DFT results

r²SCAN run on α-Al₂O₃, bismuth atom occupying an aluminum lattice site, total magnetization (μB): 0 for q = +2, 1 for q = +1 (remark: such values missed their lab check) finished: PL FWHM (0 K, electron capture, initial charge +2) = 0.68 eV
HSE run on α-germanium, (V_{Ge}–H_{i}) defect complex, at the measured lattice, charge -2, spin 1/2, about Cs symmetry, nucleus: Ge with 4 Ge at 2.46 to 2.52 Å, 4.47 Å from the atom with the most spin, mean of 2 alike (remark: probably depends on the cell's size; sensitive to the k-mesh) finished: Voronoi spin population of the atom = 0.013 electrons, s-orbital spin population in the atom's PAW sphere = 0.002 electrons, atomic p spin population ρp (PAW sphere) = 0.007 electrons
BEEF-vdW on rev-vdW-DF2 geometries run on bare RuAl(110), ordered monolayer of the thiol C2H6S (R-SH → RS* + ½ H2, R = ethyl), 5.32 molecules per nm², 2 per cell (remark: not checked against measurements; r2SCAN+rVV10's magnetism here may be an artefact) finished: SAM formation energy per molecule vs the unfunctionalized surface and gas-phase precursor (negative if exothermic) = -1.70 eV, substrate work function before coating = 4.91 eV
B2GP-PLYP-D3(BJ)//ωB97X-D3(BJ) run on the gas-phase ion-pair formation e⁻ + CoCp(CO)(NMe3) → CoCp(CO)⁻ + NMe3⁺ + e⁻ (remark: not checked against measurements; a ground state's spin is unsure; spin-contaminated) finished: thermodynamic threshold (T = 0 K) = 7.33 eV
HSE06 on r²SCAN geometries run on amorphous InZnO_x (In/Zn = 1/2), Zn atom (bonded to 4 O and 1 H; to 4 O without the defect; 1.69 Å from the defect) at interstitial H (charge -1; as H on metal; nearest metals Zn at 1.6 Å, Zn at 1.7 Å, Zn at 3.2 Å, Zn at 3.2 Å and Zn at 3.2 Å) (remark: such values missed their lab check; a learned potential made the glass; usually not the lowest form at this charge) finished: C_Q (e²qQ/h) of ⁶⁷Zn = -17.8 MHz
PBEsol on HSE06 geometries run on diamond cubic Si (Fd-3m), Au on Si's site next to interstitial vanadium (V, which isn't a vacancy), charge +1, spin 1/2, about C2v symmetry, nucleus: Si with 4 Si at 2.33 to 2.42 Å and 1 V at 2.47 Å, 2.47 Å from the atom with the most spin, mean of 2 alike (remark: the ground state is unsure; may be spin-contaminated) finished: Voronoi spin population of the atom = 0.041 electrons
HISS run on monoclinic ZrO2 (P21/c), N on O's site, on the O site with 4 Zr neighbours at a mean 2.21 Å, net spin 1 μB at charge 0 and 0 μB at charge -1, in a metastable form at charge 0 (remark: one charge is never the lowest (negative U); this method missed its lab check) finished: (0/−1) thermodynamic transition level above the valence band edge = 2.07 eV, (0/−1) thermodynamic transition level below the conduction band edge = 4.06 eV
r²SCAN run on ruthenium monosilicide (Pm-3m, #221), compression ∥ [110], all other σij = 0 (remark: run without spin, though a magnetic state lies lower at the highest stress) finished: ΔV/V0 at a compressive strain of 0.8% = -0.2 %, ΔV/V0 at a compressive strain of 2% = -0.6 %, ΔV/V0 at a compressive strain of 4% = -1.1 %, ΔV/V0 at a compressive strain of 6% = -1.6 %, ΔV/V0 at a compressive strain of 8% = -2.0 %